Simulation summary

## Y3PdAl5 (space group P-62m)
LDA results
density of states within about 0.2 eV of the Fermi level: 0.318 states/eV per atom

## ordered In0.5Ga0.5Te (space group P3m1), -1.2% biaxial strain in the (0001) plane
rVV10 results
lowest optical phonon at the zone centre (negative if imaginary): 17.68 cm⁻¹

## Sn2Ge3S2Te3 (space group Cm), -1% uniaxial strain along [100]
HSE06 results
remark: without LO-TO splitting
top optical phonon: 253 cm-1

## ordered AlP0.5Sb0.5 (space group R3m), -4.5% biaxial strain in the (10-10) plane
PBEsol results
remark: without LO-TO splitting
top optical phonon: 447 cm-1